Task: estimate the r2SCAN result for a neutral Nb vacancy (site 2 of 3) in tetragonal Zr3Nb3C2N4 (P4mm) (relative to the pure elements, supercell of 48 atoms) (remark: doubtful).
Answer: defect formation energy 3.29 eV

Q: What does PET-OMat-S (machine-learned potential) give for a neutral Fe-on-Rh antisite (site 2 of 5) in tetragonal VFeRh14 (P4/mmm) (relative to the pure elements, supercell of 32 atoms)?
A: The defect formation energy is -0.19 eV.

Task: estimate the HSE06 result for a neutral In vacancy (12-fold site) in orthorhombic IrIn3 (Cmcm) (24-atom supercell, In-rich conditions) (remark: doubtful: it includes the strain energy of another functional's geometry).
Answer: defect formation energy 1.34 eV

Q: What does HSE06 give for a neutral Y-on-Ga antisite in monoclinic YSc2GaN4 (Pm) (relative to the pure elements, supercell of 32 atoms)?
A: The defect formation energy is -2.70 eV.

Q: What does PBEsol give for a neutral In vacancy in MgZr9In2 (P4/mmm) (24-atom cell, from the pure elements)?
A: The defect formation energy is 3.90 eV.

Task: estimate the WC result for a neutral Se vacancy (site 3 of 4) in monoclinic Ge7S3Se4 (Cm) (relative to the pure elements, supercell of 42 atoms) (remark: doubtful: it includes the strain energy of another functional's geometry).
Answer: defect formation energy 2.50 eV

Q: What does PBEsol give for a neutral Hf-on-V antisite in HfZrV4 (F-43m) (24-atom cell, from the pure elements)?
A: The defect formation energy is 0.66 eV.

Task: estimate the PET-MAD-S 1.6 (machine-learned potential) result for a neutral Pd vacancy (next to 11 Pd and 1 Rh) in tetragonal RhPd8 (I4/mmm) (27-atom supercell, Rh-rich conditions).
Answer: defect formation energy 1.64 eV

Q: What does HSE06 give for a neutral Ge vacancy (site 2 of 3) in monoclinic Ge3BiGaTe6 (Cm) (relative to the pure elements, supercell of 33 atoms) (remark: doubtful: it includes the strain energy of another functional's geometry)?
A: The defect formation energy is 0.80 eV.

Q: What does PET-OMat-S (machine-learned potential) give for a neutral vanadium-on-Ru antisite (site 1 of 3) in monoclinic V2Ru3Ir3 (Pm) (relative to the pure elements, supercell of 32 atoms)?
A: The defect formation energy is -0.37 eV.

Task: estimate the OFR2 result for a neutral Ge vacancy in rhombohedral Mg4Ag3Ge (R-3m) (relative to the pure elements, supercell of 32 atoms) (remark: doubtful: it includes the strain energy of another functional's geometry).
Answer: defect formation energy 0.62 eV

Q: What does LDA give for a neutral Ge vacancy (site 4 of 8) in triclinic Ge8SSe6Te (P1) (relative to the pure elements, supercell of 32 atoms) (remark: doubtful: it includes the strain energy of another functional's geometry)?
A: The defect formation energy is 0.77 eV.

Q: What does HSE06 give for a neutral B vacancy in cubic CsB3H3 (Fm-3m) (relative to the pure elements, supercell of 28 atoms) (remark: doubtful: it includes the strain energy of another functional's geometry)?
A: The defect formation energy is 3.20 eV.

Task: estimate the PBEsol result for a neutral Co vacancy in tetragonal Ta2Co2AlSb (I-42d) (relative to the pure elements, supercell of 24 atoms).
Answer: defect formation energy 3.44 eV

Q: What does r²SCAN+SOC give for a neutral Ru vacancy in tetragonal Mg3Ru (I4/mmm) (32-atom supercell, Ru-rich conditions) (remark: doubtful: it includes the strain energy of another functional's geometry)?
A: The defect formation energy is 0.41 eV.

Task: estimate the PET-OMat-S+D3(BJ) (machine-learned potential) result for a neutral Ga-on-In antisite (site 5 of 5) in trigonal In5Ga3Te2Se6 (P3m1) (relative to the pure elements, supercell of 48 atoms).
Answer: defect formation energy -0.06 eV

Task: estimate the r2SCAN result for a neutral Au-on-Pd antisite in SrPd3Au2 (P6/mmm) (36-atom cell, from the pure elements).
Answer: defect formation energy -0.25 eV

Q: What does r2SCAN give for a neutral In-on-Bi antisite in In9SnBi2 (P4/mmm) (24-atom cell, from the pure elements) (remark: doubtful: the cells may differ in a second way, such as a distortion that only some of them made, so their differences needn't come from the stated change)?
A: The defect formation energy is -0.34 eV.

Q: What does PBEsol give for a neutral Ba vacancy (next to 2 Ag and 10 Zn) in orthorhombic Ba2AgZn3 (Fmmm) (relative to the pure elements, supercell of 24 atoms)?
A: The defect formation energy is 2.60 eV.

Q: What does HSE06 give for a neutral C vacancy in rhombohedral Zr3TaC2N2 (R-3m) (relative to the pure elements, supercell of 32 atoms) (remark: doubtful: it includes the strain energy of another functional's geometry)?
A: The defect formation energy is 1.24 eV.

Q: What does r2SCAN give for a neutral Se-on-S antisite in monoclinic FeSeS (P21/c) (relative to the pure elements, supercell of 24 atoms)?
A: The defect formation energy is 0.48 eV.

Task: estimate the rev-vdW-DF2 result for a neutral Ca-on-Ba antisite in tetragonal BaSrCa2Pt (P4/mmm) (relative to the pure elements, supercell of 30 atoms) (remark: doubtful: it includes the strain energy of another functional's geometry).
Answer: defect formation energy 0.03 eV

Task: estimate the HSE06+D3(BJ) result for a neutral S vacancy (site 2 of 3) in orthorhombic MoVS3Se (Pmm2) (relative to the pure elements, supercell of 24 atoms) (remark: doubtful: it includes the strain energy of another functional's geometry).
Answer: defect formation energy 2.84 eV

Task: estimate the TM result for a neutral P vacancy in hexagonal NaGeP (P63mc) (relative to the pure elements, supercell of 24 atoms) (remark: doubtful: it includes the strain energy of another functional's geometry).
Answer: defect formation energy 1.85 eV